DFT results

Ba2SrO3 (C2/m), C2/m order / r²SCAN / volume: 19.9 Å³/atom